At the r2SCAN+rVV10 level, Mg substituting for Zn (site 2 of 3) in Y2AgZn4Al3 (C222) (1 in 12) shows a substitutional energy of 0.68 eV. At the r2SCAN level, a (11-20) slab of Cu4Ag3 (R-3m, No. 166) (6.8 Å slab) (remark: doubtful: the k-mesh, or the interpolation on it, may be too coarse) shows a work function Φ of 4.24 eV. According to HSE06, Co5FeMn2Hf4 (C2/m, No. 12) (remark: doubtful: it includes the strain energy of another functional's geometry) has a formation energy of -0.06 eV atom⁻¹. According to AM05, a neutral vacancy on the arsenic sublattice (site 2 of 4) in Ga2In5P3As4 (Cm, No. 8) (42-atom supercell) (remark: doubtful: the moment doesn't fit the electron count, so bands are partly filled on this k-mesh) has a theoretical gap between the highest occupied and lowest unoccupied levels of 0.000 eV. According to PBEsol, a (100) slab of CuPr2O4 (I4/mmm, No. 139) (7.8 Å slab) has a net magnetic moment μ of 0.49 Bohr magnetons per atom. At the r2SCAN+SOC level, a (110) slab of Zn2HfSc (Fm-3m, No. 225) (6.9 Å slab) shows a D(E) averaged from about 0.2 eV below to about 0.2 eV above EF of 0.929 states/eV per atom. According to r2SCAN+SOC, RuCu4Al5 (Cm) has a D(E) averaged from about 0.4 eV below to about 0.4 eV above EF of 0.305 states/eV per atom. At the PET-OMAD-S (machine-learned potential) level, BiInS2 (P2_1/m, No. 11) shows a lowest zone-center optical phonon frequency (negative if imaginary) of 35.86 cm^-1.